Calculated properties

crystal & space group & method & remark & formation energy per atom [eV atom⁻¹] \\
\hline
MnMoPtNi & Pmmm & r2SCAN & doubtful & -0.2 \\
Nb2SiC & P63/mmc & r2SCAN & - & -0.6 \\
Na1 O3 Ru1 & R-3c, #167 & mBEEF & not the ground state; doubtful: it includes the strain energy of another functional's geometry & -1.4 \\
WCuNi6 & P4/mmm & HSE06 & - & 0.1 \\